{"formula": "β-Si3N4", "case": "O_i defect, charge +1, spin 1/2, about C1 symmetry, nucleus: N with 3 Si at 1.75 Å, 2.72 Å from the atom with the most spin", "xc": "r2SCAN on HSE06 geometries", "remark": "in a test radical the isotropic part was over 25% off the all-electron value", "a_iso(¹⁴N) [MHz]": 8.52, "b(¹⁴N) in A∥ = a + 2b [MHz]": 4.32}